transition-state theory on optB88-vdW//r2SCAN+rVV10 predicts that the reaction O-H* + GaCl3 → O-GaCl2* + HCl at a full inhibitor layer of (dimethylamino)trimethylsilane (bound by SiMe3(NMe2) + H* → SiC3H9* + C2H7N; 2.8 per nm²) on amorphous SiO$_2$ with 4.1 OH/nm² (supercell area 1.45 nm², p$_{gas}$ = 10 Pa) (remark: not checked against measurements; includes a rearrangement of the surface; one patch of a glass that a learned potential made; the slab has a lower form; with estimated vibrations) has a log10 of the net rate per site in s⁻¹ at 150 °C, ignoring competing reactions of -2.4, a log10 of the net rate per site in s⁻¹ at 250 °C, ignoring competing reactions of -2.2 and a log10 of the net rate per site in s⁻¹ at 350 °C, ignoring competing reactions of -2.0.
rev-vdW-DF2//r2SCAN+rVV10 predicts that the reaction Ru(tmm)(CO)3 → C7H5O3Ru* + H* (by C-H scission; Ru(tmm)(CO)3 = tricarbonyl(trimethylenemethane)ruthenium) at a full inhibitor layer of imidazole (bound by imidazole → C3H3N2* + ½ H2; 4.4 per nm²), less one molecule per cell, on clean Ru(0001) (lateral cell area: 1.57 nm²) (remark: not checked against measurements; the top may be a constrained point on the way into the layer) has a TS energy relative to separated reactants of 0.11 eV, an activation barrier from the adsorbed state of 0.75 eV and a ΔE$_{TS}$, inhibited minus uninhibited surface, each at its best site of 3.14 eV.
r2SCAN+rVV10 predicts that a full inhibitor layer of diethyl disulfide (bound by Et2S2 → 2 C2H5S*) on clean Cu(111) (surface cell area 1.48 nm², 2.7 molecules nm⁻²) has a mean interatomic distance of the S-Cu bonds to the surface of 2.31 angstrom, a Bader charge of the largest adsorbed moiety of a molecule, averaged over the molecules of -0.40 e and a supercell dipole moment change from the uninhibited surface, positive when the positive end points to the vacuum of 1.32 e Å.
r2SCAN+rVV10 gives the reaction MoF6 → MoF5* + F* at a full inhibitor layer of aniline (bound by aniline → C6H6N* + ½ H2; 2.7 per nm²) on clean W(110) (lateral cell area: 1.48 nm²) (remark: not checked against measurements) an E(adsorbed products) − E(separated reactants) of -2.57 eV.
optB88-vdW//r2SCAN+rVV10 predicts that the reaction [C4H9S]* + MoO2Cl2 → Cl* + [C4H9S]MoO2Cl* at a full inhibitor layer of butanethiol (bound by BuSH → C4H9S* + ½ H2; 5.9 per nm²), less one molecule per cell, on clean Mo(110) (lateral cell area: 1.54 nm²) (remark: not checked against measurements; the top may be a constrained point on the way into the layer; the top of the way in, as none of the reaction's own was located) has a TS energy relative to separated reactants of -0.22 eV.
r2SCAN+rVV10 predicts that tetrakis(dimethylamido)hafnium adsorbed on a full inhibitor layer of (3-aminopropyl)triethoxysilane (bound by APTES + H* → SiC7H18NO2* + C2H6O; 1.7 per nm²), less one molecule per cell, on amorphous HfO$_2$ with 6.7 OH/nm² (lateral cell area: 1.19 nm²) (remark: not checked against measurements; one patch of a glass that a learned potential made; the reference layer relaxed to a lower form) has a molecular adsorption energy, E(surface + molecule) − E(surface) − E(molecule) of -1.46 eV.
r2SCAN+rVV10 gives tetrakis(dimethylamido)hafnium adsorbed on a full inhibitor layer of bis(dimethylamino)dimethylsilane (bound by SiMe2(NMe2)2 + H* → SiC4H12N* + C2H7N; 1.9 per nm²) on non-crystalline RuO$_2$ skin on Ru(0001) carrying 3.8 OH groups per nm² (native oxide of ruthenium, modelled) (lateral cell area: 1.57 nm²) (remark: a surface atom is drawn up, over an unknown barrier; one patch of a glass that a learned potential made) a closest approach of the molecule's Hf to any surface O atom of 1.94 angstrom, a precursor Hf height relative to the top of the undisturbed layer (highest heavy atom) of 1.5 angstrom and a Q$_{Bader}$(adsorbate) of 0.76 e.
r2SCAN+rVV10 gives the reaction Mo(C6H6)* + H2 → Mo(H2)* + C6H6 (with the co-reactant's H-H bond parted) on hydroxylated monoclinic ZrO2(-111), with 4.5 bridging OH per nm², carrying the product of Mo(C6H6)2 → Mo(C6H6)* + C6H6 (lateral cell area: 1.33 nm²) (remark: the precursor's own reaction is doubtful) a d(Mo–H) of the new bond in the product of 1.78 angstrom.
transition-state theory on r2SCAN+rVV10 predicts that the reaction MoOCl4 → MoOCl3* + Cl* (opening one of the surface's Si-Si bonds) on Si(100)-(2×1) with two H per dimer, one on each dimer atom (supercell area 1.18 nm², p$_{gas}$ = 10 Pa) (remark: this method missed its lab check on sticking probabilities; a higher saddle may lie on the way; a spin crossing wasn't calculated; an electron probably moves on adsorption; an unconfirmed saddle; from a constrained structure, not a true saddle; its electronic state is in doubt; the path was followed in a higher electronic state) has a log10 of the net rate per site in s⁻¹ at 150 °C, ignoring competing reactions of -2.9, a log10 of the net rate per site in s⁻¹ at 250 °C, ignoring competing reactions of -2.3, a log10 of the net rate per site in s⁻¹ at 350 °C, ignoring competing reactions of -1.8 and a log10 of the net rate per site in s⁻¹ at 450 °C, ignoring competing reactions of -1.6.
r2SCAN+rVV10 gives the reaction Co(C5H5)* + H2 → CoH* + CpH on Cu2O(100) with 5.6 bridging OH per nm² (a model of copper's native oxide), carrying the product of O-H* + CoCp2 → O-Co(C5H5)* + CpH (lateral cell area: 1.43 nm²) (remark: not checked against measurements; a spin crossing wasn't calculated; the precursor's own reaction is doubtful) a TS energy relative to separated reactants of 0.60 eV.
transition-state theory on rev-vdW-DF2//r2SCAN+rVV10 predicts that the reaction RuO4 → RuO4* (between the inhibitors) at a full inhibitor layer of 1-hexyne (bound by BuCCH → C6H9* + ½ H2; 5.6 per nm²) on clean (100)-oriented TiN surface (supercell area 1.78 nm², p$_{gas}$ = 10 Pa) (remark: not checked against measurements; from a constrained structure, not a true saddle; its electronic state is in doubt; other bonds change too; the adsorbed precursor is ionized, so this holds only at about one per cell; the inhibitors move aside, over an unknown barrier; the top may be a constrained point on the way into the layer; with estimated vibrations) has a log10 of the net rate per site in s⁻¹ at 150 °C, ignoring competing reactions of 3.1, a log10 of the net rate per site in s⁻¹ at 250 °C, ignoring competing reactions of 2.7 and a log10 of the net rate per site in s⁻¹ at 350 °C, ignoring competing reactions of 2.4.
transition-state theory on rev-vdW-DF2//r2SCAN+rVV10 gives the reaction MoCl5 → MoCl4* + Cl* at a full inhibitor layer of octylphosphonic acid (bound by OctPO3H2 → OctPO3H2*; 4.5 per nm²) on amorphous Al$_2$O$_3$ with 7.2 OH/nm² (supercell area 1.11 nm², p$_{gas}$ = 10 Pa) (remark: not checked against measurements; from a constrained structure, not a true saddle; one patch of a glass that a learned potential made; the final products' energy is unknown; the reference layer relaxed to a lower form; the slab has a lower form; with estimated vibrations) a log10 of the net rate per site in s⁻¹ at 250 °C, ignoring competing reactions of -48.1, a log10 of the net rate per site in s⁻¹ at 400 °C, ignoring competing reactions of -37.9 and a log10 of the net rate per site in s⁻¹ at 550 °C, ignoring competing reactions of -31.4.
r2SCAN+rVV10 gives the reaction C6H11O* + H2 → C6H12O + H* at a full inhibitor layer of 3-hexyne (bound by hexyne + H* → C6H11*; 2.7 per nm²) on amorphous MoO$_3$ with 4.1 OH/nm² (model of the native oxide on Mo) (lateral cell area: 1.46 nm²) (remark: one patch of a glass that a learned potential made) a d(H–Mo) of the new bond in the product of 1.70 angstrom.
transition-state theory on rev-vdW-DF2//r2SCAN+rVV10 gives the reaction C4H11O3Si* + H2 → Si(nBu)(OH)3 + H* at a full inhibitor layer of butyltrihydroxysilane (bound by Si(nBu)(OH)3 + NH2* → SiC4H11O3* + NH3; 3.4 per nm²) on NH$_2$/NH-terminated amorphous Si$_3$N$_4$ (4.3 NH$_2$/nm², 4.3 NH/nm²) (supercell area 1.16 nm², p$_{gas}$ = 10 Pa) (remark: r2SCAN+rVV10 missed its lab check on layers' densities and losses; its edge-sharing tetrahedra may be unusually reactive; one patch of a glass that a learned potential made; the slab has a lower form) an Arrhenius activation energy referenced to the adsorbed state at 250 °C of 2.77 eV, a log10 of the first-order rate constant for reaction of the adsorbed species, in s⁻¹, at 250 °C of -16.0, a log10 of the backward rate constant (s⁻¹) at 250 °C of -0.8, a k$_B$ T² d ln k$_{des}$/dT for the gaseous product at 250 °C of 0.98 eV, a log10 of the desorption rate constant of the gaseous product in s⁻¹ at 250 °C of 10.9 and a lg of the reactive collision probability at the surface at 250 °C of -30.0.
r2SCAN+rVV10 gives the reaction [C4H9O3P]H* + MoCl5 → [C4H9O3P]MoCl4* + HCl at a full inhibitor layer of butylphosphonic acid (bound by BuPO3H2 → PC4H10O3* + H*; 2.8 per nm²) on wurtzite CoO(0001) with 5.7 bridging OH per nm² (a model of native cobalt oxide) (lateral cell area: 1.40 nm²) (remark: an unconfirmed saddle; its electronic state is in doubt) a reacting H-Cl distance at the transition state of 1.38 angstrom, a reacting Mo-O distance at the transition state of 1.94 angstrom, a reacting O-H distance at the transition state of 1.47 angstrom and a reacting Mo-Cl distance at the transition state of 3.53 angstrom.
ωB97M-V//r2SCAN+rVV10 gives the reaction Ge-H* + Hf(NMe2)4 → Ge-NMe2* + HfH(NMe2)3 (Hf(NMe2)4 = tetrakis(dimethylamido)hafnium) on Ge(100)-(2×1), with one H on each dimer atom (1.28 nm² cell) (remark: not checked against measurements) an E(adsorbed products) − E(separated reactants) of -0.07 eV, an energy of the separated products relative to the separated reactants of 0.75 eV and a ΔE$_{des}$ (gaseous product) of 0.82 eV.
transition-state theory on optB88-vdW//r2SCAN+rVV10 predicts that tetrakis(dimethylamido)hafnium adsorbed on clean (100)-oriented TiC surface (supercell area 1.21 nm², p$_{gas}$ = 10 Pa) (remark: not checked against measurements) has a log10 of the equilibrium fractional coverage by the intact molecule at 250 °C, ignoring reactions of 0.0.
rev-vdW-DF2//r2SCAN+rVV10 gives the reaction Mo(PhEt)(PhEt·H)* + H2 → MoH(PhEt)(PhEt·H)* + H* (with that H on an atom that held the fragment) on amorphous TiO$_2$ with 4.1 OH per nm² after the reaction O-H* + Mo(PhEt)2 → O-Mo(PhEt)(PhEt·H)* (lateral cell area: 1.46 nm²) (remark: not checked against measurements; a product has no bond to the surface, and might desorb; one patch of a glass that a learned potential made; other bonds change too; the precursor's own reaction is doubtful) an E(adsorbed products) − E(separated reactants) of 0.10 eV.
optB88-vdW//r2SCAN+rVV10 gives methoxo(methyl)bis(methylcyclopentadienyl)hafnium adsorbed on SiC (4H polytype, (0001) surface, one OH bound to each top Si) (lateral cell area: 0.98 nm²) (remark: not checked against measurements; on the hexagonally stacked one of this polytype's two terraces) a molecular adsorption energy, E(surface + molecule) − E(surface) − E(molecule) of -1.02 eV.
transition-state theory on rev-vdW-DF2//r2SCAN+rVV10 (no better than guessing on published processes) gives the initial uptake of MoO2Br2 with no inhibitor on bare cubic TaN(100), distorted versus amorphous SiO2 with 4.1 OH per nm² (P$_{prec}$ = 10 Pa) (remark: this method missed its lab check on sticking probabilities; first steps on ideal surfaces, not a film's selectivity; one patch of a glass that a learned potential made; the limits are for a further step that takes 1 s or no time; the slab has a lower form; this approach missed its lab check on selectivity; uptake on TaN(100) may be too high) a lower limit of the base-10 logarithm of the rate of uptake on TaN(100) relative to that on SiO$_2$ at 250 °C of 3.4, a lower limit of the base-10 logarithm of the rate of uptake on TaN(100) relative to that on SiO$_2$ at 400 °C of 3.8, a lower limit of the base-10 logarithm of the rate of uptake on TaN(100) relative to that on SiO$_2$ at 550 °C of 4.0, an upper end of the estimated range of log10 of the TaN(100)-to-SiO$_2$ uptake rate ratio at 250 °C of 6.5, an upper end of the estimated range of log10 of the TaN(100)-to-SiO$_2$ uptake rate ratio at 400 °C of 6.2 and an upper end of the estimated range of log10 of the TaN(100)-to-SiO$_2$ uptake rate ratio at 550 °C of 6.0.
transition-state theory on rev-vdW-DF2//r2SCAN+rVV10 gives the reaction [C6H5N]H* + Hf(NMe2)4 → [C6H5N]Hf(NMe2)3* + HNMe2 (Hf(NMe2)4 = tetrakis(dimethylamido)hafnium) at a full inhibitor layer of aniline (bound by aniline → C6H6N* + H*; 2.7 per nm²) on NiSi(010) (bare, space group Pnma, shortest axis b) (supercell area 1.13 nm², p$_{gas}$ = 10 Pa) (remark: not checked against measurements; an unconfirmed saddle; other bonds change too; the slab has a lower form; with estimated vibrations) a log10 of the net rate per site in s⁻¹ at 150 °C, ignoring competing reactions of -13.0, a log10 of the net rate per site in s⁻¹ at 250 °C, ignoring competing reactions of -11.9 and a log10 of the net rate per site in s⁻¹ at 350 °C, ignoring competing reactions of -11.1.
transition-state theory on rev-vdW-DF2//r2SCAN+rVV10 gives the reaction [C4H9S]* + CoCp(CO)2 → [C4H9S]Co(C5H5)(CO)* + CO (CoCp(CO)2 = dicarbonyl(cyclopentadienyl)cobalt) at a full inhibitor layer of butanethiol (bound by BuSH → C4H9S* + ½ H2; 6.1 per nm²) on clean Co(0001) (supercell area 1.47 nm², p$_{gas}$ = 10 Pa) (remark: not checked against measurements; from a constrained structure, not a true saddle; with estimated vibrations) a log10 of the first-order rate constant for reaction of the adsorbed species, in s⁻¹, at 250 °C of -32.9.
transition-state theory on r2SCAN+rVV10 gives the reaction Ru(EtCp)(dmpd) → C14H19Ru* + H* (by C-H scission; Ru(EtCp)(dmpd) = (2,4-dimethylpentadienyl)(ethylcyclopentadienyl)ruthenium) on clean Pt(111) (supercell area 1.07 nm², p$_{gas}$ = 10 Pa) (remark: this method missed its lab check on sticking probabilities; a higher saddle may lie on the way; crowded by its periodic images; its electronic state is in doubt) a log10 of the backward rate constant (s⁻¹) at 250 °C of 5.8 and a lg of the reactive collision probability at the surface at 250 °C of 0.0.
r2SCAN+rVV10 gives a full inhibitor layer of aniline (bound by aniline → C6H6N* + H*) on bare CoSi2(111), ending in a Si-Co-Si trilayer (1.10 nm² cell, 3.6 molecules per nm²) a widest opening diameter with the most weakly bound molecule removed of 2.7 angstrom, a surface coverage θ from the molecules' van der Waals radii of 0.94, a largest gap diameter of 1.3 angstrom and an average adsorbate height above the surface (to the top atom of each molecule) of 5.8 angstrom.